1. α-Al2O3, complex formed by a Mg atom occupying an Al lattice site and a missing Al atom, charge -1, spin 1/2, about C1 symmetry, nucleus: Al with 6 O at 1.82 to 2.03 Å, 1.86 Å from the atom with the most spin: r²SCAN on HSE06 geometries (remark: the ground state is unsure; the isotropic part lacks core polarization) a_iso(²⁷Al) -18.2 MHz, ²⁷Al dipolar hyperfine coupling b (A_∥ = a_iso + 2b) 1.05 MHz
2. wurtzite AlN (P63mc), O on N's site, charge 0, spin 1/2, about Cs symmetry, nucleus: Al with 3 N at 1.86 to 1.87 Å and 1 O at 1.87 Å, 3.2 Å from the atom with the most spin: r²SCAN on HSE06 geometries (remark: this charge is never the stable one; the isotropic part lacks core polarization) a_iso(²⁷Al) 19.1 MHz, ²⁷Al dipolar hyperfine coupling b (A_∥ = a_iso + 2b) 1.41 MHz